α-quartz silica, Pb_Si defect
functional: DD-RSH-CAM
closest lead–oxygen distance, charge state -2: 2.12 Å
off-center displacement of Pb (charge state -2): 0.72 Å

B-tantalum pentoxide (#15), Pb_Ta defect
functional: DD-RSH-CAM
closest lead–oxygen distance, charge state -3: 2.21 Å
off-center displacement of Pb (charge state -3): 0.20 Å

WO₃ (tungsten trioxide) (#14), Pb_W defect
functional: r2SCAN meta-GGA
remark: this charge state isn't settled
closest lead–oxygen distance, charge state +2: 2.02 Å
off-center displacement of Pb (charge state +2): 0.41 Å
closest lead–oxygen distance, charge state -2: 2.07 Å
off-center displacement of Pb (charge state -2): 0.06 Å

tetragonal hafnium oxide, Pb_Hf defect
functional: HSE06 hybrid DFT
remark: this charge state isn't settled
closest lead–oxygen distance, charge state +2: 2.04 Å
off-center displacement of Pb (charge state +2): 0.27 Å
closest lead–oxygen distance, charge state 0: 2.08 Å
off-center displacement of Pb (charge state 0): 0.00 Å
closest lead–oxygen distance, charge state -2: 2.41 Å
off-center displacement of Pb (charge state -2): 0.00 Å

ZnInGaO₄ (indium gallium zinc oxide) (#160), Pb_In defect
functional: DD-RSH-CAM
closest lead–oxygen distance, charge state +1: 2.16 Å
off-center displacement of Pb (charge state +1): 0.00 Å
closest lead–oxygen distance, charge state -1: 2.41 Å
off-center displacement of Pb (charge state -1): 0.19 Å